Computed values

HISS predicts that interstitial H in CaF2 (Fm-3m) (net spin 0 μB at charge +1 and 1 μB at charge 0) (remark: one charge is never the lowest (negative U); one vibration describes it poorly; such values missed their lab check) has a Huang–Rhys factor in charge state +1, starting from the geometry of charge state 0 of 91, an effective mode energy in charge state +1, one-dimensional +1/0 configuration coordinate of 73 meV and an effective mode energy in charge state 0, one-dimensional +1/0 configuration coordinate of 42 meV.

DD-r2SCAN predicts that Y-site Co (Co_{Y}) in cubic Y2O3 (#206) (Y site in a shell of 6 O, mean radius 2.28 Å, charge states -1 and -2 with net moments of 3 μB and 2 μB respectively, the -1 state being metastable) (remark: a lower electronic state was found; one vibration describes it poorly; such values missed their lab check) has a Huang–Rhys factor in charge state -1, starting from the geometry of charge state -2 of 64, an effective mode energy in charge state -1, one-dimensional -1/-2 configuration coordinate of 22 meV, a Huang–Rhys factor in charge state -2, starting from the geometry of charge state -1 of 67 and an effective mode energy in charge state -2, one-dimensional -1/-2 configuration coordinate of 21 meV.

DD-r2SCAN predicts that a complex of O-site N and a missing Ga atom (N_{O}–v_{Ga}) in beta-Ga2O3 (#12) (with the Ga site 4-coordinated by O (⟨d⟩ = 1.84 Å) and the O site 3-coordinated by Ga (⟨d⟩ = 1.87 Å), net spin moment 1 μ_B at q = +1, 2 μ_B at q = 0, q = +1 metastable) (remark: it has rearranged away from the named sites; the same atoms are lower as another defect; one charge is never the lowest (negative U); one vibration describes it poorly; from an extrapolated curve; such values missed their lab check) has a Huang–Rhys factor in charge state 0, starting from the geometry of charge state +1 of 95.

r2SCAN meta-GGA gives a complex of O-site N and Li in an interstitial position (N_{O}–Li_{i}) in low quartz (SiO2) (overall spin moment 1 μB when the defect charge is -1, 0 μB when it is -2, metastable arrangement when it is -2) (remark: one charge is never the lowest (negative U); the pair isn't bound at some charges; one vibration describes it poorly; from an extrapolated curve; such values missed their lab check) a Huang–Rhys factor in charge state -2, starting from the geometry of charge state -1 of 44.

HISS predicts that a complex of a missing N atom and H in an interstitial position (v_{N}–H_{i}) in beta-Si3N4 (N site in a shell of 3 Si, mean radius 1.74 Å, charge states 0 and -1 with net moments of 0 μB and 1 μB respectively, the 0 state being metastable) (remark: one charge is never the lowest (negative U); one vibration describes it poorly; such values missed their lab check) has a Huang–Rhys factor in charge state 0, starting from the geometry of charge state -1 of 30, an effective mode energy in charge state 0, one-dimensional 0/-1 configuration coordinate of 50 meV, a Huang–Rhys factor in charge state -1, starting from the geometry of charge state 0 of 30, an effective mode energy in charge state -1, one-dimensional 0/-1 configuration coordinate of 44 meV and an emission linewidth at 0 K for hole capture by the -1 charge state of 0.57 eV.

r2SCAN meta-GGA gives B-site Al (Al_{B}) in h-BN (#194) (total magnetization (μB): 0 for q = 0, 1 for q = -1) (remark: one charge is never the lowest (negative U); one vibration describes it poorly; such values missed their lab check) a Huang–Rhys factor in charge state 0, starting from the geometry of charge state -1 of 67, an effective mode energy in charge state 0, one-dimensional 0/-1 configuration coordinate of 26 meV, an effective mode energy in charge state -1, one-dimensional 0/-1 configuration coordinate of 24 meV and an emission linewidth at 0 K for hole capture by the -1 charge state of 0.51 eV.

r2SCAN meta-GGA gives O-site N (N_{O}) in anatase TiO2 (overall spin moment 2 μB when the defect charge is +3, 1 μB when it is +2, metastable arrangement when it is +3) (remark: one charge is never the lowest (negative U); a lower electronic state was found; one vibration describes it poorly; from an extrapolated curve; such values missed their lab check) a Huang–Rhys factor in charge state +3, starting from the geometry of charge state +2 of 44.

r2SCAN meta-GGA gives a hafnium–oxygen divacancy (v_{Hf}–v_{O}) in monoclinic HfO2 (#14) (O site in a shell of 3 Hf, mean radius 2.08 Å, charge states 0 and -1 with net moments of 0 μB and 1 μB respectively, the 0 state being metastable) (remark: one charge is never the lowest (negative U); one vibration describes it poorly; from an extrapolated curve; such values missed their lab check) a Huang–Rhys factor in charge state 0, starting from the geometry of charge state -1 of 65 and a Huang–Rhys factor in charge state -1, starting from the geometry of charge state 0 of 130.

HISS predicts that a complex of Al-site Ca and H in an interstitial position (Ca_{Al}–H_{i}) in wurtzite AlN (#186) (overall spin moment 0 μB when the defect charge is 0, 1 μB when it is -1, metastable arrangement when it is -1) (remark: one charge is never the lowest (negative U); one vibration describes it poorly; such values missed their lab check) has a Huang–Rhys factor in charge state 0, starting from the geometry of charge state -1 of 24, an effective mode energy in charge state 0, one-dimensional 0/-1 configuration coordinate of 163 meV, an effective mode energy in charge state -1, one-dimensional 0/-1 configuration coordinate of 77 meV and an emission linewidth at 0 K for hole capture by the -1 charge state of 1.18 eV.

HSE06 hybrid DFT predicts that a vacancy of O in ZrSiO4 (I41/amd) (net spin 0 μB at charge +2 and 1 μB at charge +1) (remark: one charge is never the lowest (negative U); one vibration describes it poorly; such values missed their lab check) has a Huang–Rhys factor in charge state +2, starting from the geometry of charge state +1 of 35, an effective mode energy in charge state +2, one-dimensional +2/+1 configuration coordinate of 74 meV, a Huang–Rhys factor in charge state +1, starting from the geometry of charge state +2 of 34, an effective mode energy in charge state +1, one-dimensional +2/+1 configuration coordinate of 45 meV and an emission linewidth at 0 K for hole capture by the +1 charge state of 0.57 eV.

DD-r2SCAN gives a complex of Si at a substitutional site and H in an interstitial position (Si_{C}–H_{i}) in cubic diamond (C) (overall spin moment 0 μB when the defect charge is +1, 1 μB when it is 0, metastable arrangement when it is +1) (remark: the pair isn't bound at some charges; one vibration describes it poorly; such values missed their lab check) a Huang–Rhys factor in charge state +1, starting from the geometry of charge state 0 of 4.3, an effective mode energy in charge state +1, one-dimensional +1/0 configuration coordinate of 139 meV, a Huang–Rhys factor in charge state 0, starting from the geometry of charge state +1 of 17, an effective mode energy in charge state 0, one-dimensional +1/0 configuration coordinate of 133 meV and an emission linewidth at 0 K for hole capture by the 0 charge state of 0.18 eV.

HISS gives As on Ge's site next to Bi on Ge's site in diamond-cubic Ge (Fd-3m) (net spin 1 μB at charge +1 and 0 μB at charge 0) (remark: one charge is never the lowest (negative U); it has rearranged away from the named sites; one vibration describes it poorly; such values missed their lab check) a Huang–Rhys factor in charge state +1, starting from the geometry of charge state 0 of 57, an effective mode energy in charge state +1, one-dimensional +1/0 configuration coordinate of 11 meV and an effective mode energy in charge state 0, one-dimensional +1/0 configuration coordinate of 13 meV.